[rev-vdW-DF2] c-C(CHCH2)CHCHCHCH/Ni(111): shortest bond from adsorbate C to surface Ni = 1.97 Å, longest C-C bond length within the adsorbate = 1.47 Å
[rev-vdW-DF2] C2H4/NiAl(110) with mixed Al/Ni termination: shortest bond from adsorbate C to surface Ni = 2.10 Å, C-H bond length within the adsorbate = 1.09 Å, C-C bond length within the adsorbate = 1.41 Å